With PBEsol, we obtain for ZnAlAsS (R3m, #160) (remark: without LO-TO splitting) a highest-frequency Γ mode without LO–TO splitting of 407 cm-1.